Calculated properties

According to PET-OMat-S (machine-learned potential), Co₃Ni₇ (space group C2/m, #12) has a lowest optical phonon at the zone centre (negative if imaginary) of 131.5 cm⁻¹.

According to MACE-MPA-0 (machine-learned potential), CsCuZnSe₂ (space group Cmme, #67) has a lowest optical phonon at the zone centre (negative if imaginary) of -29.40 cm⁻¹.

At the PET-MAD-S 1.6 (machine-learned potential) level, Mg₂Pt₂Ga (space group Immm, #71) shows a lowest optical phonon at the zone centre (negative if imaginary) of 90.53 cm⁻¹.

According to rev-vdW-DF2, Nb₃Te₂ (space group I4/mmm, #139) has a lowest optical phonon at the zone centre (negative if imaginary) of 52.13 cm⁻¹.

According to PET-OMat-S (machine-learned potential), MgNbCo₂ (space group Fm3̄m, #225) has a lowest optical phonon at the zone centre (negative if imaginary) of 192.5 cm⁻¹.

At the rVV10 level, XeC₂O₄F₂ (space group C2/m, #12) (at a pressure of 0.5 GPa) shows a lowest optical phonon at the zone centre (negative if imaginary) of 62.05 cm⁻¹.

According to PBEsol, SrCaSiO₄ (space group Cmcm, #63) has a lowest optical phonon at the zone centre (negative if imaginary) of 151.5 cm⁻¹, a mean electronic relative permittivity of 3.825 and a long-wavelength refractive index (mean over directions) of 1.956.

At the SevenNet-0 (machine-learned potential) level, PdCuPSeS (space group Cmc2₁, #36) (remark: doubtful: it relaxed to a cell whose proportions differ from the given one's by over 8%) shows a lowest optical phonon at the zone centre (negative if imaginary) of 51.96 cm⁻¹.

According to PET-OMat-S (machine-learned potential), a 2D form of SnHfS₂Se₂ has a lowest optical phonon at the zone centre (negative if imaginary) of 33.13 cm⁻¹.

At the HSE06 level, Sr₅Cd (space group P4/mmm, #123) shows a lowest optical phonon at the zone centre (negative if imaginary) of 35.84 cm⁻¹.

According to MACE-MPA-0 (machine-learned potential), V3GeN2 (space group P63/mmc) has a lowest optical phonon at the zone centre (negative if imaginary) of 47.34 cm⁻¹.

At the HSE12s level, Mg₂NiCd (space group Fm3̄m, #225) shows a lowest optical phonon at the zone centre (negative if imaginary) of 74.95 cm⁻¹.

According to PBEsol, Zr12Cu3Ni (space group I4/mmm) has a lowest optical phonon at the zone centre (negative if imaginary) of 58.80 cm⁻¹.

At the PBEsol level, WMn4Al (space group F-43m) shows a lowest optical phonon at the zone centre (negative if imaginary) of 139.5 cm⁻¹.

According to PET-MAD-S 1.6 (machine-learned potential), Ta₄SnC₂Te (space group P6̄m2, #187) has a lowest optical phonon at the zone centre (negative if imaginary) of 51.18 cm⁻¹.

According to rVV10, C₉H₅N (space group P1̄, #2) (at a pressure of 0.5 GPa) has a lowest optical phonon at the zone centre (negative if imaginary) of 30.57 cm⁻¹.

According to PET-OMat-S (machine-learned potential), Cu₅GaAl₄ (space group P4/mmm, #123) has a lowest optical phonon at the zone centre (negative if imaginary) of 66.09 cm⁻¹.

At the SevenNet-l3i5 (machine-learned potential) level, BaY₂Hg₄ (space group Immm, #71) shows a lowest optical phonon at the zone centre (negative if imaginary) of 25.82 cm⁻¹.

At the r2SCAN level, MoP (space group P6₃/mmc, #194) ((0001) plane strained biaxially by +2%) shows a lowest optical phonon at the zone centre (negative if imaginary) of 163.2 cm⁻¹.

According to WC, Ca₃SO₆ (space group R3̄, #148) has a lowest optical phonon at the zone centre (negative if imaginary) of 113.6 cm⁻¹.

At the HSEsol level, Mo₄IrRhNi₂ (space group P4/mmm, #123) shows a lowest optical phonon at the zone centre (negative if imaginary) of 69.36 cm⁻¹.

At the N12 level, In3GaAs2Sb2 (space group Amm2) shows a lowest optical phonon at the zone centre (negative if imaginary) of 24.48 cm⁻¹.

According to PET-MAD-S 1.6 (machine-learned potential), Ag₂ZnGeSe₂Te₂ (space group P1, #1) has a lowest optical phonon at the zone centre (negative if imaginary) of 21.55 cm⁻¹.

According to MACE-MPA-0 (machine-learned potential), Ta₃Cr₃C₂N₄ (space group P3m1, #156) has a lowest optical phonon at the zone centre (negative if imaginary) of -92.04 cm⁻¹.